Formula, Space group, Case, Theory, Remark, Result, experimental value
Hf2SnS5Se, -, "neutral Se antisite on the S site (Se_S) (site 2 of 5) in a sheet, 27-atom supercell", MS-B86bl, doubtful, E_vac − E_CBM 5.2 eV, -
YScTa2Ir4Sb4, Pm, -, r2SCAN, -, average volume per atom 21 A^3/atom, -
TaNbN2, P-3m1, "neutral N interstitial, 36-atom cell, from the pure elements", rSCAN, doubtful: it includes the strain energy of another functional's geometry, energy of formation 3.1 eV, -
PtZn2Al, P63/mmc, "neutral Al vacancy, 32-atom cell, from the pure elements", PBEsol, doubtful, energy of formation 1.8 eV, -
MgIn6Sn2, P-3m1, "(11-20) surface, 10.3 Å film", optB88-vdW, -, theoretical bandgap 0.0 eV, -
CsPb2Cl5, Immm, "neutral vacant Cs site (Va_Cs), 32 atoms per supercell, pure elements as reference", SCAN+rVV10, doubtful: it includes the strain energy of another functional's geometry, energy of formation 5.7 eV, -
NbPd8, -, "(100) film, about 8 Å thick ({110} on the underlying cubic axes), with Ni for the outermost Pd", HSE06, -, theoretical bandgap 0.0 eV, -
AuAlClBr3, P1, -, HSE06+D3, -, theoretical bandgap 3.9 eV, -
Ag5Al3, R3m, -, HISS, -, electronic density of states near the Fermi level (within about 0.2 eV) 0.279 states/eV per atom, -
Sn4Si2Ge5N, P1, intermediate pair configuration, HSE06, doubtful: it includes the strain energy of another functional's geometry, E_int of the pair (< 0 for attraction) -1.809 eV, -
TaMo6, R-3, -, PBEsol, -, bulk modulus B_0 270 GPa, -
BaSn2Te3, P-1, -, HSE06, -, theoretical lowest direct band-gap energy E_dir 1.075 eV; hole eff. mass (directional harmonic avg.) 0.163 m₀, -
Mg2ZnHg7S6Se4, C2, -, PET-OMat-S (machine-learned potential), -, average volume per atom 27 A^3/atom, -
La3InSn3, C2/m, -, PBEsol, -, bulk modulus B_0 61 GPa, -
W2Mo2S5Se3, Cm, -, rVV10, -, a-axis length 26.16 angstrom; lattice parameter b 3.266 angstrom; lattice parameter c 5.650 angstrom, -
Nb4W2C5, C2, "Se substituting for C (Se_C) (site 4 of 5), 1 out of 15", PBEsol, -, electronic density of states near the Fermi level (within about 0.4 eV) 0.431 states/eV per atom, -
(110) Ti8Ta surface, I4/mmm, 12.2 Å slab, HSEsol, -, electronic density of states near the Fermi level (within about 0.2 eV) 1.487 states/eV per atom, -
Sc2In3Ga3N8, Cm, "neutral vacant Ga site (Va_Ga) (site 1 of 3), 32-atom supercell", optB88-vdW, "doubtful: the cell, or its vacuum, may be too small for this result", total spin magnetic moment of the cell 1 μB; largest single-site spin moment (m_max) 0.398 μB, -
Nb4Co3IrPb4, P-43m, -, MS2, -, electron band mass 0.99 m₀, -
(110) MoPt2 surface, Immm, 6.8 Å slab, PBEsol, -, electronic density of states near the Fermi level (within about 0.2 eV) 0.796 states/eV per atom, -
Ti5Mn4Fe, P4/mmm, -, r2SCAN, doubtful, electronic density of states near the Fermi level (within about 0.2 eV) 0.786 states/eV per atom; spin polarization near the Fermi level -70.04 %; largest single-site spin moment (m_max) 1.952 μB, -
Rh3PtAl4, P4/mmm, "neutral Pt-on-Al antisite (next to 8 Rh), 32-atom cell, from the pure elements", r2SCAN, -, energy of formation 2.7 eV, -
(001) MnSe2O5 surface, C2/c, 10.2 Å slab, r2SCAN, -, ionization energy 5.0 eV, -
CaRh2Al2, P4/mbm, "(100) surface, 11.1 Å film", WC, -, theoretical bandgap 0.0 eV, -
theta-Al2O3, -, "As substituting for O (As_O) (site 1 of 3), 1 out of 36", GAM, -, theoretical largest energy gap near the Fermi level 2.550 eV; theoretical gap between the highest occupied and lowest unoccupied levels 0.457 eV, "undoped Al2O3 (θ, C2/m): band gap = 7.4 eV"
(100) BeCdSe2 surface, Pna2_1, 16.8 Å slab, HISS, -, ionization energy 6.7 eV, -
InGaO3 II, -, "Al substituting for Ga (Al_Ga), Al doping level: 7.14%", HSE06, -, theoretical largest energy gap near the Fermi level 3.350 eV; theoretical gap between the highest occupied and lowest unoccupied levels 3.350 eV, "undoped InGaO3 (β-Ga2O3 type, C2/m): band gap = 3.3 eV (approximate)"
(010) MnB4 surface, Pnnm, 8.0 Å slab, mBEEF, -, electronic density of states near the Fermi level (within about 0.2 eV) 0.240 states/eV per atom; spin polarization near the Fermi level -23.95 %; largest single-site spin moment (m_max) 1.774 μB, -
Pt2NiCu3, I41/amd, "(001) surface, 16.5 Å film", optPBE-vdW, -, electronic density of states near the Fermi level (within about 0.2 eV) 1.013 states/eV per atom, -
InBiS, -, nanosheet, PBEsol+D3(BJ), -, ionization energy 4.7 eV, -
TaCo8, I4/mmm, -, r2SCAN+rVV10, -, magnetization M 1.3 μ_B/atom, -
(010) CuInS2 surface, Pna2_1, 15.5 Å slab, HSE06, -, theoretical lowest direct band-gap energy E_dir 1.666 eV, "bulk CuInS2 (chalcopyrite, I-42d): band gap = 1.53 eV (300 K)"